Q: What does DFT-r2SCAN give for CuAgSb [I4/mmm, tetragonal]?
A: The electrons per atom (filled shells, Cu 3d) is 9.8, the band centre from the Fermi level (filled shells, Cu 3d) is -3.29 eV, the electrons per atom (filled shells, Ag 4d) is 9.8, the band centre from the Fermi level (filled shells, Ag 4d) is -5.11 eV, the electrons per atom (filled shells, Sb 5s) is 1.8 and the band centre from the Fermi level (filled shells, Sb 5s) is -9.50 eV.

Task: estimate the DFT-r2SCAN result for RbCaFe4As4 [P4/mmm, tetragonal].
Answer: electrons per atom (filled shells, As 4p) 4.2 and band centre from the Fermi level (filled shells, As 4p) -3.12 eV

Q: What does DFT-r2SCAN give for TaMoPt2 [P4/mmm, tetragonal]?
A: The electrons per atom (filled shells, Ta 5d) is 3.9, the band centre from the Fermi level (filled shells, Ta 5d) is -3.18 eV, the electrons per atom (filled shells, Mo 4d) is 5.3, the band centre from the Fermi level (filled shells, Mo 4d) is -2.68 eV, the electrons per atom (filled shells, Pt 5d) is 8.8 and the band centre from the Fermi level (filled shells, Pt 5d) is -4.48 eV.

Q: What does DFT-r2SCAN give for La2Pd3InSi4 [P-4m2, tetragonal]?
A: The electrons per atom (filled shells, In 5s) is 0.9, the band centre from the Fermi level (filled shells, In 5s) is -7.01 eV, the electrons per atom (filled shells, In 5p) is 2.1, the band centre from the Fermi level (filled shells, In 5p) is -4.21 eV, the electrons per atom (filled shells, Si 3p) is 2.8 and the band centre from the Fermi level (filled shells, Si 3p) is -3.30 eV.

Q: What does DFT-r2SCAN give for Tl2InAlF6 [R-3, rhombohedral]?
A: The electrons per atom (filled shells, Tl 6s) is 1.8, the band centre from the valence band top (filled shells, Tl 6s) is -3.30 eV, the electrons per atom (filled shells, Tl 6p) is 0.5, the band centre from the valence band top (filled shells, Tl 6p) is -3.91 eV, the electrons per atom (filled shells, In 5s) is 1.7 and the band centre from the valence band top (filled shells, In 5s) is -1.30 eV.

Task: estimate the r2SCAN+rVV10 result for Rb2MnSnTe4 [Fddd, orthorhombic].
Answer: electrons per atom (filled shells, Sn 5p) 2.4, electrons per atom (filled shells, Te 5s) 1.8, band centre from the valence band top (filled shells, Te 5s) -10.37 eV, electrons per atom (filled shells, Te 5p) 4.7 and band centre from the valence band top (filled shells, Te 5p) -1.75 eV

Q: What does DFT-r2SCAN give for La2PdAl6Si4 [R-3m, rhombohedral]?
A: The electrons per atom (filled shells, Al 3p) is 2.0, the band centre from the Fermi level (filled shells, Al 3p) is -4.14 eV, the electrons per atom (filled shells, Si 3p) is 3.1 and the band centre from the Fermi level (filled shells, Si 3p) is -3.08 eV.

Q: What does DFT-r2SCAN give for Hf6ZnGa [P4/mmm, tetragonal]?
A: The electrons per atom (filled shells, Hf 5d) is 3.2, the band centre from the Fermi level (filled shells, Hf 5d) is -1.67 eV, the electrons per atom (filled shells, Zn 3d) is 9.9, the band centre from the Fermi level (filled shells, Zn 3d) is -6.98 eV, the electrons per atom (filled shells, Ga 4s) is 1.1 and the band centre from the Fermi level (filled shells, Ga 4s) is -7.03 eV.

Q: What does DFT-r2SCAN give for ZnS [P3m1, trigonal]?
A: The electrons per atom (filled shells, Zn 3d) is 10, the band centre from the valence band top (filled shells, Zn 3d) is -6.14 eV, the electrons per atom (filled shells, S 3p) is 5.2 and the band centre from the valence band top (filled shells, S 3p) is -2.63 eV.

Q: What does DFT-r2SCAN give for SrBOF3 [P21/c]?
A: The electrons per atom (filled shells, B 2p) is 0.9, the band centre from the valence band top (filled shells, B 2p) is -5.28 eV, the electrons per atom (filled shells, O 2p) is 5.0, the band centre from the valence band top (filled shells, O 2p) is -2.18 eV, the electrons per atom (filled shells, F 2p) is 5.6 and the band centre from the valence band top (filled shells, F 2p) is -2.70 eV.

Q: What does DFT-r2SCAN give for Y2Pt6Si [C2/m]?
A: The electrons per atom (filled shells, Y 4d) is 2.0, the band centre from the Fermi level (filled shells, Y 4d) is -3.41 eV, the electrons per atom (filled shells, Pt 5d) is 9.0, the band centre from the Fermi level (filled shells, Pt 5d) is -3.59 eV, the electrons per atom (filled shells, Si 3p) is 2.7 and the band centre from the Fermi level (filled shells, Si 3p) is -5.05 eV.

Task: estimate the DFT-r2SCAN result for Zr2Pt9In [P4/mmm, tetragonal].
Answer: electrons per atom (filled shells, Zr 4d) 2.9, band centre from the Fermi level (filled shells, Zr 4d) -3.77 eV, electrons per atom (filled shells, Pt 5d) 9.0, band centre from the Fermi level (filled shells, Pt 5d) -3.47 eV, electrons per atom (filled shells, In 5s) 1.2 and band centre from the Fermi level (filled shells, In 5s) -6.33 eV

Q: What does r2SCAN+U give for V3Mo(PO4)6 [P1, triclinic]?
A: The electrons per atom (filled shells, Mo 4d) is 3.6, the band centre from the valence band top (filled shells, Mo 4d) is -3.96 eV, the electrons per atom (filled shells, V 3d) is 2.8, the band centre from the valence band top (filled shells, V 3d) is -4.99 eV, the electrons per atom (filled shells, P 3p) is 1.0 and the band centre from the valence band top (filled shells, P 3p) is -6.39 eV.

Q: What does DFT-r2SCAN give for BaAgInSn2 [I4mm, tetragonal]?
A: The electrons per atom (filled shells, Ba 5p) is 6.0, the band centre from the Fermi level (filled shells, Ba 5p) is -14.06 eV, the electrons per atom (filled shells, Ag 4d) is 9.8, the band centre from the Fermi level (filled shells, Ag 4d) is -5.19 eV, the electrons per atom (filled shells, In 5s) is 1.3 and the band centre from the Fermi level (filled shells, In 5s) is -5.46 eV.

Task: estimate the DFT-r2SCAN result for IrIn5 [I4/mcm, tetragonal].
Answer: electrons per atom (filled shells, Ir 5d) 8.1, band centre from the Fermi level (filled shells, Ir 5d) -2.58 eV, electrons per atom (filled shells, In 5s) 1.1, band centre from the Fermi level (filled shells, In 5s) -5.48 eV, electrons per atom (filled shells, In 5p) 1.9 and band centre from the Fermi level (filled shells, In 5p) -3.59 eV

Task: estimate the r2SCAN+rVV10 result for CsRb2TeF [P4/mmm, tetragonal].
Answer: electrons per atom (filled shells, Cs 5p) 5.9, band centre from the valence band top (filled shells, Cs 5p) -8.41 eV, electrons per atom (filled shells, Rb 4p) 6.0, band centre from the valence band top (filled shells, Rb 4p) -11.36 eV, electrons per atom (filled shells, Te 5s) 1.8 and band centre from the valence band top (filled shells, Te 5s) -8.99 eV

Task: estimate the r2SCAN+rVV10 result for KNa5I6 [C2/m, monoclinic].
Answer: electrons per atom (filled shells, K 3p) 6.0, band centre from the valence band top (filled shells, K 3p) -12.35 eV, electrons per atom (filled shells, I 5p) 5.7 and band centre from the valence band top (filled shells, I 5p) -0.91 eV

Q: What does DFT-r2SCAN give for ScMnRhSi2 [I-4m2, tetragonal]?
A: The electrons per atom (filled shells, Si 3p) is 3.1 and the band centre from the Fermi level (filled shells, Si 3p) is -3.84 eV.

Task: estimate the DFT-r2SCAN result for BaPdAl [Pbcm, orthorhombic].
Answer: electrons per atom (filled shells, Ba 5p) 5.9, band centre from the Fermi level (filled shells, Ba 5p) -14.19 eV, electrons per atom (filled shells, Pd 4d) 9.4, band centre from the Fermi level (filled shells, Pd 4d) -3.40 eV, electrons per atom (filled shells, Al 3p) 2.5 and band centre from the Fermi level (filled shells, Al 3p) -2.55 eV

Task: estimate the DFT-r2SCAN result for CsS2O4 [P21/c, monoclinic].
Answer: electrons per atom (filled shells, Cs 5p) 6.0, band centre from the valence band top (filled shells, Cs 5p) -6.12 eV, electrons per atom (filled shells, S 3p) 2.4, band centre from the valence band top (filled shells, S 3p) -4.26 eV, electrons per atom (filled shells, O 2p) 4.8 and band centre from the valence band top (filled shells, O 2p) -3.34 eV

Q: What does DFT-r2SCAN give for LaNi2PN [Cmcm, orthorhombic]?
A: The electrons per atom (filled shells, La 5d) is 1.8, the band centre from the Fermi level (filled shells, La 5d) is -2.98 eV, the electrons per atom (filled shells, La 4f) is 0.3, the band centre from the Fermi level (filled shells, La 4f) is -1.80 eV, the electrons per atom (filled shells, Ni 3d) is 8.8 and the band centre from the Fermi level (filled shells, Ni 3d) is -2.22 eV.

Task: estimate the DFT-r2SCAN result for (O2)Zn2F5 [Cmmm, orthorhombic].
Answer: electrons per atom (filled shells, Zn 3d) 9.9, band centre from the Fermi level (filled shells, Zn 3d) -3.46 eV, electrons per atom (filled shells, O 2p) 3.5, band centre from the Fermi level (filled shells, O 2p) -6.93 eV, electrons per atom (filled shells, F 2p) 5.7 and band centre from the Fermi level (filled shells, F 2p) -2.58 eV

Task: estimate the DFT-r2SCAN result for V23C6 [Fm-3m, cubic].
Answer: electrons per atom (filled shells, V 3d) 3.9, band centre from the Fermi level (filled shells, V 3d) -1.77 eV, electrons per atom (filled shells, C 2p) 3.5 and band centre from the Fermi level (filled shells, C 2p) -4.38 eV

Task: estimate the r2SCAN+rVV10 result for Eu2SI2 [R-3m, rhombohedral].
Answer: electrons per atom (filled shells, Eu 5d) 1.4, electrons per atom (filled shells, Eu 4f) 6.9, band centre from the valence band top (filled shells, Eu 4f) -0.24 eV, electrons per atom (filled shells, S 3p) 4.7, band centre from the valence band top (filled shells, S 3p) -4.05 eV and electrons per atom (filled shells, I 5p) 5.2

Task: estimate the r2SCAN+rVV10 result for Cs2Ac2PaSe6 [C2/m].
Answer: electrons per atom (filled shells, Cs 5p) 6.0, band centre from the valence band top (filled shells, Cs 5p) -9.44 eV, electrons per atom (filled shells, Ac 6d) 1.7, electrons per atom (filled shells, Ac 5f) 0.4, band centre from the valence band top (filled shells, Ac 5f) -2.57 eV and electrons per atom (filled shells, Pa 6d) 2.4

Task: estimate the DFT-r2SCAN result for Co2HfIn [P4/mmm, tetragonal].
Answer: electrons per atom (filled shells, Co 3d) 7.8, band centre from the Fermi level (filled shells, Co 3d) -1.93 eV, electrons per atom (filled shells, Hf 5d) 3.2, band centre from the Fermi level (filled shells, Hf 5d) -2.32 eV, electrons per atom (filled shells, In 5s) 1.1 and band centre from the Fermi level (filled shells, In 5s) -6.30 eV

Q: What does r2SCAN+rVV10 give for C14H11IN2S [P-1, triclinic]?
A: The electrons per atom (filled shells, S 3p) is 3.9, the band centre from the valence band top (filled shells, S 3p) is -2.78 eV, the electrons per atom (filled shells, I 5p) is 4.9 and the band centre from the valence band top (filled shells, I 5p) is -2.28 eV.

Task: estimate the DFT-r2SCAN result for RhCu4Zn5 [P4/mmm, tetragonal].
Answer: electrons per atom (filled shells, Rh 4d) 8.8, band centre from the Fermi level (filled shells, Rh 4d) -2.38 eV, electrons per atom (filled shells, Cu 3d) 9.8, band centre from the Fermi level (filled shells, Cu 3d) -3.42 eV, electrons per atom (filled shells, Zn 3d) 10 and band centre from the Fermi level (filled shells, Zn 3d) -7.62 eV

Q: What does r2SCAN+rVV10 give for C18H17N3O [P21/m, monoclinic]?
A: The electrons per atom (filled shells, C 2p) is 2.8, the band centre from the valence band top (filled shells, C 2p) is -5.00 eV, the electrons per atom (filled shells, H 1s) is 0.7, the band centre from the valence band top (filled shells, H 1s) is -5.64 eV, the electrons per atom (filled shells, O 2p) is 4.7 and the band centre from the valence band top (filled shells, O 2p) is -2.79 eV.

Task: estimate the DFT-r2SCAN result for La3Mg7Pd4 [C2/m, monoclinic].
Answer: electrons per atom (filled shells, La 5d) 2.5, band centre from the Fermi level (filled shells, La 5d) -1.99 eV, electrons per atom (filled shells, La 4f) 0.2, band centre from the Fermi level (filled shells, La 4f) -1.69 eV, electrons per atom (filled shells, Pd 4d) 9.5 and band centre from the Fermi level (filled shells, Pd 4d) -3.31 eV

Task: estimate the DFT-r2SCAN result for La2PuN4 [Pbam, orthorhombic].
Answer: electrons per atom (filled shells, Pu 5f) 5.0, band centre from the valence band top (filled shells, Pu 5f) -1.46 eV, electrons per atom (filled shells, N 2p) 3.7 and band centre from the valence band top (filled shells, N 2p) -2.26 eV

Task: estimate the DFT-r2SCAN result for Pd8GaSn2 [Immm, orthorhombic].
Answer: electrons per atom (filled shells, Sn 5s) 1.3, band centre from the Fermi level (filled shells, Sn 5s) -8.18 eV, electrons per atom (filled shells, Sn 5p) 2.5 and band centre from the Fermi level (filled shells, Sn 5p) -4.00 eV